- GaSb (space group F-43m), in hydrostatic tension: r²SCAN (remark: not checked against measurements) ideal hydrostatic tensile strength (first maximum of the true stress) 8.02 GPa, average linear strain (engineering) at peak stress 14 %, ratio of theoretical strength to triaxial modulus 3B 0.051